{"compound": "Sr3Hf2SnO9", "space_group": "P4/mmm", "method": "r²SCAN", "effective mass of electrons [mₑ]": 0.44}
{"compound": "LiCaIn2", "space_group": "F-43m", "method": "MACE-MPA-0 (machine-learned potential)", "atomic volume [Å3/atom]": 24.0}
{"compound": "Ba3CaMg2B3O9F3", "space_group": "R3", "method": "PBE+D3", "E_f [eV atom⁻¹]": -2.99}
{"compound": "Fe2CoNi", "space_group": "P4/mmm", "system": "at 7.5 gigapascals", "method": "PBEsol", "atomic volume [Å3/atom]": 10.6}